Calculated properties

compound  space group  theory  remark  result
tetragonal CuBSe2 (110)/rhombohedral RbTmS2 (10-14) heterojunction  -  r2SCAN+rVV10 with HSE06 band edges  4f levels left out  E_v(CuBSe2) - E_v(RbTmS2) 1.22 eV; E_c(CuBSe2) - E_c(RbTmS2) 0.380 eV
I41/amd WB(001) on Pmn21 Ag3PS4(010)  -  r2SCAN+rVV10  -  minimum distance across the interface d_min 2.39 Å; interface dipole barrier -0.330 eV
orthorhombic PtO2 (010) grown on orthorhombic YScO3 (100)  -  r2SCAN+rVV10  -  work of separation (WoS) 2.76 J m-2; minimum distance across the interface d_min 1.96 Å; interface dipole barrier 3.03 eV
tetragonal Sn (100) grown on cubic MgAg (110)  -  r2SCAN+rVV10  -  work of separation (WoS) 1.32 J m-2; minimum distance across the interface d_min 2.81 Å; junction contact potential 0.0320 eV
Pd2TiIn  Fm-3m  DFT (r2SCAN)  -  in-plane strain for the best match to the ZnO(0001) substrate without symmetry breaking 17.5 %; minimum matching area on ZnO(0001) within 2% lattice mismatch 145 Å²; misfit strain for the best simple symmetry-preserving match to ZnO(0001) 23.8 %; in-plane strain for the best simple epitaxial match to (0001)-oriented ZnO 21.7 %
cubic MgO (100) grown on orthorhombic SnS (100)  -  r2SCAN+rVV10  -  work of separation (WoS) 0.441 J m-2; minimum distance across the interface d_min 3.04 Å; interface dipole barrier -0.255 eV
1L-WS2/1L-PtTe2  -  r2SCAN+rVV10  -  interlayer binding energy per unit area 15.9 meV/Å^2; interfacial distance 3.59 Å; interfacial dipole step ΔV 0.0310 eV
cubic Rh (110) grown on trigonal Ni2In3 (0001), lattice match 2  -  r2SCAN+rVV10  -  work of separation (WoS) 3.89 J m-2; minimum distance across the interface d_min 2.55 Å; junction contact potential 0.161 eV
Nb0.7Si0.3O2.35 on 4H-SiC  -  r2SCAN with hybrid band edges  a learned potential made the glass  E_v(4H-SiC) - E_v(Nb0.7Si0.3O2.35) 2.58 eV
Pmmn Cu3Ge(001) on Fm-3m NaCl(110)  -  r2SCAN+rVV10  this method failed a lab check: work of separation  work of separation (WoS) 0.386 J m-2
tetragonal WSi2 (101)/tetragonal MgF2 (110) stack, lattice match 3  -  r2SCAN+rVV10 with HSE06 band edges  this method failed a lab check: a barrier's change between two metals on one substrate  electron barrier height 2.88 eV; hole barrier height 6.75 eV
1L-CaFI/1L-Bi2Se3  -  r2SCAN+rVV10 with HSE06 band edges  -  E_c(CaFI) - E_c(Bi2Se3) 3.63 eV
zircon-type ScPO4  I41/amd  G0W0@r2SCAN  -  minimum vertical band gap from one-shot GW with spin-orbit coupling 8.28 eV; smallest vertical gap minus band gap by single-shot GW including spin-orbit effects 0.27 eV
cubic perovskite BaNbO3  Pm-3m  DFT (r2SCAN)  -  theoretical density 6.70 g/cm3; decomposition energy (negative if stable) -21 meV per atom; E_coh 6.51 eV/atom
TiSi2/BAs (001) Schottky contact  -  DFT (r2SCAN)  -  γ_int 1.25 J m-2
AuNi on amorphous ZrO2  -  DFT (r2SCAN)  a learned potential made the glass; this method failed a lab check: effective work function on HfO₂  effective work function (EWF) 4.60 eV